{"compound": "amorphous Al2O3 with 7.2 OH per nm²", "system": "reaction O-H* + MoCl5 → O-MoCl4* + HCl at a full inhibitor layer of bis(dimethylamino)dimethylsilane (bound by SiMe2(NMe2)2 + H* → SiC4H12N* + C2H7N; 1.8 per nm²), 1.11 nm² cell, gas at 10 Pa", "method": "transition-state theory on rev-vdW-DF2//r²SCAN+rVV10", "remark": "not checked against measurements; from a constrained structure, not a true saddle; one patch of a glass that a learned potential made; the slab has a lower form; the top may be a constrained point on the way into the layer; with estimated vibrations", "Arrhenius E_a of the reaction from the adsorbed state at 400 °C [eV]": 0.41, "log10 k_fwd (k_fwd in s⁻¹, adsorbed reactant) at 400 °C": 9.1, "log k_b (base 10, backward reaction, s⁻¹) at 400 °C": 10.9, "log10 of the reaction probability at 400 °C": -3.9}
{"compound": "NH2-functionalized α-cristobalite SiO2(101) (4.9 groups nm⁻²)", "system": "reaction N-H* + HfCl4 → N-HfCl3* + HCl, 1.63 nm² cell, gas at 10 Pa", "method": "transition-state theory on r²SCAN+rVV10", "remark": "this method missed its lab check on sticking probabilities; the slab has a lower form; the surface is metastable, as it has a lower form", "Arrhenius E_a of the reaction from the adsorbed state at 250 °C [eV]": 1.05, "log10 A (s⁻¹), reaction from the adsorbed state, 250 °C": 11.6, "log10 k_fwd (k_fwd in s⁻¹, adsorbed reactant) at 250 °C": 1.5, "log k_b (base 10, backward reaction, s⁻¹) at 250 °C": 11.9, "log10 of the reaction probability at 250 °C": -0.7}
{"compound": "clean W(110)", "system": "reaction Hf(NMe2)4 → C8H23HfN4* + H* (by C-H scission; Hf(NMe2)4 = tetrakis(dimethylamido)hafnium) at a full inhibitor layer of 1-hexyne (bound by BuCCH → C6H9* + ½ H2; 5.4 per nm²), less one molecule per cell,, 1.48 nm² cell, gas at 10 Pa", "method": "transition-state theory on optB88-vdW//r²SCAN+rVV10", "remark": "not checked against measurements; with estimated vibrations", "Arrhenius E_a of the reaction from the adsorbed state at 250 °C [eV]": 1.55, "log10 k_fwd (k_fwd in s⁻¹, adsorbed reactant) at 250 °C": -6.4, "log10 of the reaction probability at 250 °C": -19.3}
{"compound": "amorphous Si3N4 film surface with NH2 and NH site densities of 4.3 and 4.3 nm⁻², respectively", "system": "reaction [C2H3O2]* + Ru(PhEt)(Et-chd) → [C2H3O2]Ru(PhEt)* + Et-chd (Ru(PhEt)(Et-chd) = (1-ethyl-1,4-cyclohexadiene)(ethylbenzene)ruthenium) at a full inhibitor layer of acetic acid (bound by AcOH + NH2* → C2H3O2* + NH3; 4.3 per nm²), 1.16 nm² cell, gas at 10 Pa", "method": "transition-state theory on optB88-vdW//r²SCAN+rVV10", "remark": "not checked against measurements; crowded by its periodic images; from a constrained structure, not a true saddle; its edge-sharing tetrahedra may be unusually reactive; one patch of a glass that a learned potential made; the products lie above the transition state; the slab has a lower form; with estimated vibrations", "Arrhenius E_a of the reaction from the adsorbed state at 250 °C [eV]": 2.50, "log10 k_fwd (k_fwd in s⁻¹, adsorbed reactant) at 250 °C": -8.5}
{"compound": "clean Ru(0001)", "system": "reaction HfCp(NMe2)3 → C11H22HfN3* + H* (by C-H scission; HfCp(NMe2)3 = (cyclopentadienyl)tris(dimethylamido)hafnium) at a full inhibitor layer of benzaldehyde (bound by benzaldehyde → C7H5O* + ½ H2; 2.5 per nm²), less one molecule per cell,, 1.57 nm² cell, gas at 10 Pa", "method": "transition-state theory on r²SCAN+rVV10", "remark": "not checked against measurements; an unconfirmed saddle; with estimated vibrations", "Arrhenius E_a of the reaction from the adsorbed state at 250 °C [eV]": 0.46, "log10 A (s⁻¹), reaction from the adsorbed state, 250 °C": 8.4, "log10 k_fwd (k_fwd in s⁻¹, adsorbed reactant) at 250 °C": 3.9, "log k_b (base 10, backward reaction, s⁻¹) at 250 °C": 7.9, "log10 of the reaction probability at 250 °C": -4.7}